DFT results

At the DFT (r2SCAN) level, an O atom (bonded to 1 In, 1 Ga and 2 Zn; 3.60 Å from the defect) at an O vacancy (charge +2; the missing O was bonded to 1 In and 2 Ga; nearest metals Ga at 2.2 Å, In at 2.5 Å, Ga at 2.7 Å, Ga at 3.2 Å and In at 3.7 Å) in a-InGaZnO4 (cooling rate 3 K/ps) (remark: such values missed their lab check; a learned potential made the glass; includes a lasting rearrangement of the glass) shows an oxygen-17 quadrupolar coupling C_Q of -3.04 MHz and an EFG asymmetry parameter η of 0.52.
According to LAK on r2SCAN geometries, an O atom (bonded to 1 In, 1 Ga and 1 Zn; 3.88 Å from the defect) at interstitial H (charge +1; as a hydroxyl; nearest metals Ga at 2.4 Å, Zn at 2.6 Å, In at 2.7 Å, Ga at 2.8 Å and In at 2.9 Å) in amorphous In-Ga-Zn-O (In:Ga:Zn = 2:2:1) (remark: such values missed their lab check; a learned potential made the glass) has an oxygen-17 quadrupolar coupling C_Q of 4.50 MHz.
At the DFT (r2SCAN) level, an O atom (bonded to 2 Ga and 1 Zn; 3.29 Å from the defect) at interstitial H (charge -1; as a hydroxyl; nearest metals Ga at 2.4 Å, Zn at 2.6 Å, In at 2.8 Å, In at 2.9 Å and Ga at 3.2 Å) in amorphous In-Ga-Zn oxide (In:Ga:Zn = 1:4:1) (remark: such values missed their lab check; a learned potential made the glass; metals trap two of the electrons, and in HSE06 such forms are almost never as stable as charge +1) shows an oxygen-17 quadrupolar coupling C_Q of 4.62 MHz and an EFG asymmetry parameter η of 0.47.
According to DFT (r2SCAN), an O atom (bonded to 4 Zn; 3.50 Å from the defect) at an O vacancy (charge 0; the missing O was bonded to 1 In and 3 Zn; nearest metals Zn at 1.6 Å, Zn at 1.7 Å, In at 2.2 Å, Zn at 2.6 Å and Zn at 3.1 Å) in In-Zn-O in the amorphous phase (In:Zn at. ratio 1:5) (remark: such values missed their lab check; a learned potential made the glass) has an oxygen-17 quadrupolar coupling C_Q of -2.65 MHz and an EFG asymmetry parameter η of 0.33.
At the HSE06 on r2SCAN geometries level, an O atom (bonded to 3 Ga; 2.89 Å from the defect) at interstitial H (charge -1; as a hydroxyl; nearest metals Ga at 2.5 Å, Ga at 2.5 Å, Ga at 2.7 Å, Ga at 3.0 Å and Ga at 3.1 Å) in In-Ga-O in the amorphous phase (In:Ga at. ratio 1:5) (remark: such values missed their lab check; a learned potential made the glass; metals trap two of the electrons, and in HSE06 such forms are almost never as stable as charge +1; includes a lasting rearrangement of the glass) shows an oxygen-17 quadrupolar coupling C_Q of 6.78 MHz.
According to DFT (r2SCAN), an O atom (bonded to 1 In and 3 Zn; 3.68 Å from the defect) at interstitial H (charge -1; as a hydroxyl; nearest metals Zn at 2.4 Å, Zn at 2.5 Å, In at 2.6 Å, In at 2.6 Å and In at 3.1 Å) in amorphous In-Ga-Zn-O (In:Ga:Zn = 5:1:6) (remark: such values missed their lab check; a learned potential made the glass; it may ionize in a larger cell; metals trap two of the electrons, and in HSE06 such forms are almost never as stable as charge +1; includes a lasting rearrangement of the glass) has an oxygen-17 quadrupolar coupling C_Q of 2.58 MHz and an EFG asymmetry parameter η of 0.27.
According to r2SCAN with semicore states, an O atom (bonded to 3 In and 1 Ga at 1.93 to 2.41 Å) in amorphous In-Ga-Zn oxide (In:Ga:Zn = 2:3:1) (defect-free, quenched sample 2) (remark: such values missed their lab check; a learned potential made the glass) has an oxygen-17 quadrupolar coupling C_Q of 1.36 MHz.
According to DFT (r2SCAN), an O atom (bonded to 1 In and 2 Ga; 3.18 Å from the defect) at an O vacancy (charge +2; the missing O was bonded to 2 In and 1 Ga; nearest metals Ga at 2.1 Å, In at 2.4 Å, In at 2.7 Å, Ga at 3.0 Å and Ga at 3.4 Å) in In-Ga-O in the amorphous phase (In:Ga at. ratio 1:2) (remark: such values missed their lab check; a learned potential made the glass) has an oxygen-17 quadrupolar coupling C_Q of 4.42 MHz and an EFG asymmetry parameter η of 0.61.
According to DFT (r2SCAN), an O atom (bonded to 3 Ga; to 1 In and 3 Ga without the defect; 3.42 Å from the defect) at interstitial H (charge -1; as H on metal; nearest metals Zn at 1.7 Å, Zn at 1.7 Å, Ga at 2.5 Å, Zn at 3.0 Å and Ga at 3.2 Å) in amorphous In-Ga-Zn-O (In:Ga:Zn = 1:1:2) (remark: such values missed their lab check; a learned potential made the glass; usually not the lowest form at this charge) has an oxygen-17 quadrupolar coupling C_Q of -3.49 MHz and an EFG asymmetry parameter η of 0.72.
According to LAK on r2SCAN geometries, an O atom (bonded to 3 In and 2 Zn; to 2 In and 2 Zn without the defect; 3.70 Å from the defect) at an O vacancy holding one H (charge -1; as H on metal; the missing O was bonded to 1 In and 3 Zn; nearest metals In at 1.9 Å, Zn at 1.9 Å, Zn at 2.3 Å, Zn at 2.4 Å and Zn at 3.6 Å) in In-Zn-O in the amorphous phase (In:Zn at. ratio 1:2) (remark: such values missed their lab check; a learned potential made the glass; it may ionize in a larger cell; metals trap two of the electrons, and in HSE06 such forms are almost never as stable as charge +1) has an oxygen-17 quadrupolar coupling C_Q of -1.75 MHz.
At the LAK on r2SCAN geometries level, an O atom (bonded to 2 Ga and 2 Zn; 2.54 Å from the defect) at an O vacancy holding one H (charge -1; as H on metal; the missing O was bonded to 3 Ga and 1 Zn; nearest metals Ga at 2.0 Å, Ga at 2.2 Å, Ga at 2.4 Å, Zn at 2.4 Å and Ga at 3.0 Å) in amorphous In-Ga-Zn oxide (In:Ga:Zn = 1:3:2) (remark: such values missed their lab check; a learned potential made the glass; it may ionize in a larger cell; metals trap two of the electrons, and in HSE06 such forms are almost never as stable as charge +1; includes a lasting rearrangement of the glass) shows an oxygen-17 quadrupolar coupling C_Q of 4.25 MHz.
At the HSE06 on r2SCAN geometries level, an O atom (bonded to 4 In; 3.28 Å from the defect) at an O vacancy holding one H (charge -1; as H on metal; the missing O was bonded to 3 In; nearest metals In at 1.4 Å, In at 1.9 Å, In at 2.3 Å, In at 3.1 Å and In at 3.8 Å) in amorphous form of In2O3 (remark: such values missed their lab check; a learned potential made the glass; metals trap two of the electrons, and in HSE06 such forms are almost never as stable as charge +1) shows an oxygen-17 quadrupolar coupling C_Q of 4.12 MHz.
According to LAK on r2SCAN geometries, an O atom (bonded to 4 In at 2.10 to 2.29 Å) in In-Zn-O in the amorphous phase (In:Zn at. ratio 5:1) (quenched structure 1, no defects) (remark: such values missed their lab check; a learned potential made the glass) has an oxygen-17 quadrupolar coupling C_Q of -1.89 MHz.
At the DFT (r2SCAN) level, an O atom (bonded to 3 In and 1 Ga at 2.09 to 2.30 Å) in amorphous In-Ga-Zn-O (In:Ga:Zn = 4:1:1) (quenched structure 1, no defects) (remark: such values missed their lab check; a learned potential made the glass; the sign means little, as η is near 1) shows an oxygen-17 quadrupolar coupling C_Q of 3.49 MHz and an EFG asymmetry parameter η of 0.96.
At the HSE06 on r2SCAN geometries level, an O atom (of a hydroxyl; neighbours In at 2.07 Å (which has 5 O), In at 2.14 Å (6 O); H at 0.976 Å; 0.98 Å from the defect) at interstitial H (charge +1; as a hydroxyl; nearest metals In at 2.6 Å, Ga at 2.6 Å, In at 2.8 Å, In at 3.1 Å and In at 3.1 Å) in amorphous In-Ga-Zn-O (In:Ga:Zn = 3:2:1) (remark: such values missed their lab check; a learned potential made the glass; includes a lasting rearrangement of the glass; the sign means little, as η is near 1) shows an oxygen-17 quadrupolar coupling C_Q of 6.08 MHz and an EFG asymmetry parameter η of 0.97.
According to DFT (r2SCAN), an O atom (bonded to 3 Ga; 2.90 Å from the defect) at an O vacancy holding two H (charge +2; as one H on metal and a hydroxyl; the missing O was bonded to 3 Ga; nearest metals Ga at 1.8 Å, Ga at 1.8 Å, Ga at 2.6 Å, Ga at 3.1 Å and Ga at 3.5 Å) in amorphous form of Ga2O3 (remark: such values missed their lab check; a learned potential made the glass) has an oxygen-17 quadrupolar coupling C_Q of 6.02 MHz and an EFG asymmetry parameter η of 0.42.
At the HSE06 on r2SCAN geometries level, an O atom (bonded to 3 In and 1 Ga; to 2 In and 1 Ga without the defect; 2.68 Å from the defect) at an O vacancy holding two H (charge 0; as two H on metals; the missing O was bonded to 1 In, 1 Ga and 2 Zn; nearest metals Ga at 1.9 Å, Zn at 2.1 Å, Zn at 2.1 Å, In at 2.4 Å and Zn at 3.3 Å) in amorphous In-Ga-Zn-O (In:Ga:Zn = 2:1:3) (remark: such values missed their lab check; a learned potential made the glass; the sign means little, as η is near 1) shows an oxygen-17 quadrupolar coupling C_Q of 3.32 MHz.
According to DFT (r2SCAN), an O atom (bonded to 2 In and 2 Zn; 3.43 Å from the defect) at an O vacancy holding one H (charge -1; as H on metal; the missing O was bonded to 3 In and 1 Ga; nearest metals Ga at 1.6 Å, In at 2.2 Å, In at 2.4 Å, In at 2.5 Å and Ga at 3.4 Å) in amorphous In-Ga-Zn-O (In:Ga:Zn = 2:1:2) (remark: such values missed their lab check; a learned potential made the glass; the structure isn't a minimum in HSE06; it may ionize in a larger cell; metals trap two of the electrons, and in HSE06 such forms are almost never as stable as charge +1) has an oxygen-17 quadrupolar coupling C_Q of 2.46 MHz and an EFG asymmetry parameter η of 0.77.
According to HSE06 on r2SCAN geometries, an O atom (bonded to 2 In and 2 Zn; 3.40 Å from the defect) at interstitial H (charge -1; as H on metal; nearest metals In at 1.8 Å, In at 2.0 Å, In at 2.8 Å, In at 3.0 Å and In at 3.4 Å) in amorphous In-Ga-Zn-O (In:Ga:Zn = 3:1:2) (remark: such values missed their lab check; a learned potential made the glass; usually not the lowest form at this charge; includes a lasting rearrangement of the glass) has an oxygen-17 quadrupolar coupling C_Q of 2.97 MHz.
According to LAK on r2SCAN geometries, an O atom (bonded to 4 In at 2.07 to 2.33 Å) (the higher in coupling of 2 such) in amorphous In-Ga-Zn-O (In:Ga:Zn = 10:1:1) (quenched structure 3, no defects) (remark: such values missed their lab check; a learned potential made the glass) has an oxygen-17 quadrupolar coupling C_Q of -2.45 MHz.
According to HSE06 on r2SCAN geometries, an O atom (bonded to 3 In and 1 Zn; 3.74 Å from the defect) at an O vacancy holding two H (charge +2; as one H on metal and a hydroxyl; the missing O was bonded to 2 In and 2 Zn; nearest metals In at 2.0 Å, Zn at 2.1 Å, In at 2.7 Å, Zn at 3.3 Å and Zn at 3.4 Å) in In-Zn-O in the amorphous phase (In:Zn at. ratio 2:1) (remark: such values missed their lab check; a learned potential made the glass) has an oxygen-17 quadrupolar coupling C_Q of 2.86 MHz.
At the LAK on r2SCAN geometries level, an O atom (bonded to 3 Ga at 1.84 to 1.93 Å) (the lower in coupling of 2 such) in Ga-Zn-O in the amorphous phase (Ga:Zn at. ratio 5:1) (quenched structure 2, no defects) (remark: such values missed their lab check; a learned potential made the glass) shows an oxygen-17 quadrupolar coupling C_Q of 4.57 MHz.
According to LAK on r2SCAN geometries, an O atom (bonded to 4 Zn; 2.94 Å from the defect) at interstitial H (charge -1; as a hydroxyl; nearest metals Ga at 2.4 Å, Zn at 2.5 Å, Zn at 2.6 Å, Ga at 2.8 Å and Ga at 3.0 Å) in amorphous In-Ga-Zn-O (In:Ga:Zn = 1:1:4) (remark: such values missed their lab check; a learned potential made the glass; it may ionize in a larger cell; metals trap two of the electrons, and in HSE06 such forms are almost never as stable as charge +1) has an oxygen-17 quadrupolar coupling C_Q of -2.44 MHz.
At the DFT (r2SCAN) level, an O atom (bonded to 3 In and 1 Zn; 1.70 Å from the defect) at an O vacancy (charge +2; the missing O was bonded to 2 In and 2 Zn; nearest metals In at 2.2 Å, In at 2.3 Å, Zn at 2.4 Å, Zn at 2.8 Å and Zn at 3.0 Å) in amorphous In-Ga-Zn-O (In:Ga:Zn = 3:1:1) (remark: such values missed their lab check; a learned potential made the glass) shows an oxygen-17 quadrupolar coupling C_Q of 2.73 MHz and an EFG asymmetry parameter η of 0.32.
At the DFT (r2SCAN) level, an O atom (bonded to 4 In at 2.14 to 2.45 Å) in In-Ga-O in the amorphous phase (In:Ga at. ratio 2:1) (quenched structure 1, no defects) (remark: such values missed their lab check; a learned potential made the glass) shows an oxygen-17 quadrupolar coupling C_Q of -2.20 MHz and an EFG asymmetry parameter η of 0.45.
According to HSE06 on r2SCAN geometries, an O atom (bonded to 1 In and 2 Ga; 3.75 Å from the defect) at interstitial H (charge -1; as a hydroxyl; nearest metals Ga at 2.3 Å, In at 2.5 Å, In at 2.8 Å, In at 3.1 Å and In at 3.4 Å) in In-Ga-O in the amorphous phase (In:Ga at. ratio 1:1) (remark: such values missed their lab check; a learned potential made the glass; metals trap two of the electrons, and in HSE06 such forms are almost never as stable as charge +1; includes a lasting rearrangement of the glass) has an oxygen-17 quadrupolar coupling C_Q of 4.80 MHz.
According to DFT (r2SCAN), an O atom (bonded to 4 Zn; 3.03 Å from the defect) at an O vacancy (charge 0; the missing O was bonded to 4 Zn; nearest metals Zn at 1.4 Å, Zn at 1.9 Å, Zn at 1.9 Å, Ga at 3.3 Å and Zn at 3.5 Å) in Ga-Zn-O in the amorphous phase (Ga:Zn at. ratio 1:5) (remark: such values missed their lab check; a learned potential made the glass) has an oxygen-17 quadrupolar coupling C_Q of -1.61 MHz and an EFG asymmetry parameter η of 0.62.
According to HSE06 on r2SCAN geometries, an O atom (bonded to 2 Ga and 2 Zn; 3.37 Å from the defect) at interstitial H (charge -1; as a hydroxyl; nearest metals Ga at 2.4 Å, Zn at 2.5 Å, Zn at 2.5 Å, Zn at 2.6 Å and Zn at 3.0 Å) in Ga-Zn-O in the amorphous phase (Ga:Zn at. ratio 1:2) (remark: such values missed their lab check; a learned potential made the glass; it may ionize in a larger cell; metals trap two of the electrons, and in HSE06 such forms are almost never as stable as charge +1) has an oxygen-17 quadrupolar coupling C_Q of -3.03 MHz.
According to DFT (r2SCAN), an O atom (bonded to 4 Zn; 3.81 Å from the defect) at an O vacancy holding one H (charge +1; as H on metal; the missing O was bonded to 1 In and 3 Zn; nearest metals Zn at 1.9 Å, In at 2.1 Å, Zn at 2.3 Å, Zn at 2.8 Å and Zn at 3.2 Å) in In-Zn-O in the amorphous phase (In:Zn at. ratio 1:3) (remark: such values missed their lab check; a learned potential made the glass) has an oxygen-17 quadrupolar coupling C_Q of 1.36 MHz and an EFG asymmetry parameter η of 0.80.
According to LAK on r2SCAN geometries, an O atom (neighbours Ga at 1.82 Å (which has 4 O), Zn at 1.99 Å (4 O), In at 2.09 Å (5 O); 2.85 Å from the defect) at an O vacancy (charge +2; the missing O was bonded to 2 In and 1 Ga; nearest metals In at 2.2 Å, Ga at 2.9 Å, Zn at 3.2 Å, In at 3.4 Å and Ga at 3.8 Å) in amorphous In-Ga-Zn oxide (In:Ga:Zn = 2:1:1) (remark: such values missed their lab check; a learned potential made the glass) has an oxygen-17 quadrupolar coupling C_Q of 5.43 MHz and an EFG asymmetry parameter η of 0.25.
According to LAK on r2SCAN geometries, an O atom (bonded to 1 Ga and 3 Zn; 3.92 Å from the defect) at interstitial H (charge -1; as H on metal; nearest metals Zn at 1.6 Å, Ga at 2.6 Å, Zn at 2.6 Å, Zn at 3.0 Å and Ga at 3.1 Å) in Ga-Zn-O in the amorphous phase (Ga:Zn at. ratio 1:1) (remark: such values missed their lab check; a learned potential made the glass; usually not the lowest form at this charge) has an oxygen-17 quadrupolar coupling C_Q of 3.84 MHz.